Computed values

Compound & Symmetry & System & Functional & Remark & Result & lab value \\
\hline
In$_{2}$Ga$_{2}$Se$_{3}$Te & #156 & substitutional Sn impurity at the Ga site (Sn$_\text{Ga}$) (site 2 of 2), site fraction 1/8 & LDA & doubtful: it includes the strain energy of another functional's geometry & substitution energy 0.94 eV & - \\
Ti$_{2}$ZnSn & #47 & - & r2SCAN & - & V/N 17.1 Å^3/atom & - \\
cubic ZnIn2S4 & Fd-3m & - & PBEsol & - & calculated E$_{gap}$ 1.28 eV & band gap = 2.4 eV (spinel, 80 K, photoluminescence and resonant Raman) \\
ordered GaAs$_{0.5}$Sb$_{0.5}$ & #26 & (010) face, film thickness 21.9 Å & vdW-DF-cx & - & EA 4.31 eV & - \\